DFT results

At the PET-OMat-S (machine-learned potential) level, Cd6ZnSe7 (space group R3m) (remark: without LO-TO splitting) shows a highest-frequency Γ mode without LO–TO splitting of 208 1/cm.